Calculated properties

According to HSE06 without dispersion (on r2SCAN+rVV10's structures), Ge2SiH (space group P1) (scheme: MBD-FI, parts: layers) has an exfoliation energy (HSE06, no vdW correction) of -1.3 meV/Å^2.